First-principles data

When a vacancy on the Ga site near the interface of SiO₂ on both polar surfaces of GaN (GaN (0001) Ga-face against SiO₂, interface 1, 5.9 Å into GaN, site bonded to 4 N) is calculated with DFT (r2SCAN) (remark: one site in one model; not converged with the cell's size; an unsure charge correction; the same calculation in HSE06 missed its lab check), the defect effective U parameter centered on charge state -1 is 0.31 eV and the defect effective U parameter centered on charge state -2 is 0.44 eV. When an O atom in an interstitial position near the boundary between orthorhombic Hf₀.₅Zr₀.₅O₂(100) and amorphous SiO₂ (depth 0.8 Å in amorphous SiO₂ measured from interface 2, bonds to 1 O and 1 Si in the +2 charge state and to 1 Hf and 2 Si in the -2 state) is calculated with HISS (remark: one site in one model; includes a wider rearrangement of the stack; its rebonding leaves an atom further out short of a bond; the same calculation in HSE06 missed its lab check), the defect effective U parameter centered on charge state +1 is 0.13 eV. When a germanium vacancy close to the interface between SiO₂ and Si₀.₅Ge₀.₅(001) strained to the Si lattice constant (3.3 Å into Si₀.₅Ge₀.₅ from interface 2, local environment 2 Ge + 2 Si) is calculated with HISS (remark: one site in one model; a nearby site is lower; a lower state of another sort isn't counted; not converged with the cell's size; the same calculation in HSE06 missed its lab check), the defect effective U parameter centered on charge state 0 is 0.09 eV. We ran r2SCAN+rVV10 on an O vacancy near the interface of an amorphous Al₂O₃ layer on a WSe₂ monolayer (d = 4.1 Å from interface 1 into a-Al₂O₃, local coordination 4 × Al) (remark: one site in one model; includes a wider rearrangement of the stack; not converged with the cell's size; an unsure charge correction; a lower structure may be missing; the same calculation in HSE06 missed its lab check) and found that its defect effective U parameter centered on charge state +1 is -0.88 eV. We ran DFT (r2SCAN) on V_Ga near the interface of pseudomorphic Al₀.₂₅Ga₀.₇₅N on GaN(0001) (4.2 Å into GaN from interface 2, N-face GaN (0001̄) / Al₀.₂₅Ga₀.₇₅N, 4-fold N coordination) (remark: one site in one model; a broken-symmetry spin state; the same calculation in HSE06 missed its lab check) and found that its defect effective U parameter centered on charge state 0 is 0.89 eV. When interstitial C atom in the vicinity of the a-Al₂O₃/a-InGaZn₄O₇ interface (in amorphous Al₂O₃, 2.0 Å from interface 2, coordinated by 1 Al and 2 O in charge state +2 and by 2 Al and 1 O in charge state 0) is calculated with HISS (remark: one site in one model; includes a wider rearrangement of the stack; not converged with the cell's size; the same calculation in HSE06 missed its lab check), the defect effective U parameter centered on charge state +1 is -1.63 eV. We ran TASK on a Ge vacancy near the interface of Al2O3 on Ge(001) (7.6 Å into the Ge from interface 1, the upper (001) face of Ge against Al2O3, at a site bonded to 4 Ge) (remark: one site in one model; a nearby site is lower; a lower state of another sort isn't counted; not converged with the cell's size; the same calculation in HSE06 missed its lab check) and found that its defect effective U parameter centered on charge state -2 is 0.36 eV. We ran hybrid DFT (HSE06) on an Al vacancy near the interface of SiO2 on the polar faces of Al0.25Ga0.75N (1.4 Å into the Al0.25Ga0.75N from interface 2, the N face, (000-1), of Al0.25Ga0.75N against SiO2, at a site bonded to 4 N) (remark: one site in one model; the defect moves or rebonds away from this site; includes a wider rearrangement of the stack; this method missed its lab check) and found that its defect effective U parameter centered on charge state 0 is 0.02 eV and its defect effective U parameter centered on charge state -1 is 0.22 eV. We ran DFT (r2SCAN) on V_O near the SiO₂/Si₀.₇₅Ge₀.₂₅(110) interface, Si₀.₇₅Ge₀.₂₅ strained to Si (d = 3.4 Å from interface 2 into a-SiO₂, local coordination 2 × Si) (remark: one site in one model; the carrier is trapped on other atoms nearby; its rebonding leaves an atom further out short of a bond; the same calculation in HSE06 missed its lab check) and found that its defect effective U parameter centered on charge state +1 is -1.21 eV. We ran hybrid DFT (HSE06) on interstitial molecular O₂ in amorphous gallium zinc oxide (Ga:Zn = 2:1) (next to a void, where at charge 0 it settles as molecular O₂ in the triplet state, both O atoms lacking bonds to metal cations) (remark: a learned potential made the glass; not checked against measurements, and a related check on crystals missed; one site in one model) and found that its U_eff is -0.51 eV. When an interstitial C atom close to the interface between SiO₂ and 4H-SiC(11̄00) (1.2 Å into amorphous SiO₂ from interface 2, bonded to 1 C + 3 Si at charge +2 and to 4 Si at charge -2) is calculated with HISS (remark: one site in one model; includes a wider rearrangement of the stack; its rebonding leaves an atom further out short of a bond; the defect moves or rebonds away from this site; not converged with the cell's size; its depth differs with its charge; the same calculation in HSE06 missed its lab check), the defect effective U parameter centered on charge state +1 is 1.57 eV. When interstitial Ga near the interface of amorphous HfO2 on amorphous In3GaZn2O8 (0.0 Å into the amorphous In3GaZn2O8 from interface 2, bonded to 4 O at charge +3, bonded to 1 Ga + 3 O at charge +1) is calculated with HISS (remark: one site in one model; includes a wider rearrangement of the stack; not converged with the cell's size; the same calculation in HSE06 missed its lab check), the defect effective U parameter centered on charge state +2 is -1.90 eV. When interstitial nitrogen near the interface between Si₄O₅N₂ and Si(001) (1.5 Å on the Si side of interface 2, coordinated by 3 Si at charge +1 and by 2 Si at charge -1) is calculated with DFT (r2SCAN) (remark: one site in one model; includes a wider rearrangement of the stack; its rebonding leaves an atom further out short of a bond; the defect moves or rebonds away from this site; the same calculation in HSE06 missed its lab check), the defect effective U parameter centered on charge state 0 is 0.27 eV. When a silicon vacancy close to the Si(001)/Si₃N₄ interface (d = 9.3 Å into Si from interface 1, 4 bonded Si neighbours) is calculated with DFT (r2SCAN) (remark: one site in one model; the defect moves or rebonds away from this site; the carrier is trapped on other atoms nearby; the same calculation in HSE06 missed its lab check), the defect effective U parameter centered on charge state -2 is 0.55 eV. When the N-for-O substitution in amorphous In-Zn oxide with 1 In to every 5 Zn (on a host O site, original nearest neighbours Zn (2.08 Å), Zn (2.08 Å), In (2.20 Å) and In (2.31 Å)) is calculated with DD-PBE0 (remark: a learned potential made the glass; not checked against measurements, and a related check on crystals missed; a single hole may be bound too weakly; one site in one model; includes a lasting rearrangement of the glass), the U_eff is -0.48 eV. When an As vacancy near the interface of pseudomorphic In₀.₅Al₀.₅As on In₀.₅Ga₀.₅As(001) (3.7 Å into In₀.₅Ga₀.₅As from interface 1, local environment 2 Ga + 2 In) is calculated with hybrid DFT (HSE06) (remark: one site in one model; not converged with the cell's size; this method missed its lab check), the defect effective U parameter centered on charge state 0 is -0.08 eV and the defect effective U parameter centered on charge state -1 is 0.47 eV.